{"formula": "BiSb₅Te₉", "case": "isolated sheet", "xc": "LAK", "harmonic average of the effective mass of holes over crystal directions [m0]": 0.499}
{"formula": "WSe₃", "sg": "P4/ncc, no. 130", "xc": "LDA", "harmonic average of the effective mass of holes over crystal directions [m0]": 0.586}
{"formula": "Al2AsSb", "sg": "R3m", "xc": "PBE", "harmonic average of the effective mass of holes over crystal directions [m0]": 0.178}
{"formula": "NaLi₃C₂O₆", "sg": "C2/m, no. 12", "case": "under 8 GPa", "xc": "PBE+D3", "harmonic average of the effective mass of holes over crystal directions [m0]": 2.002}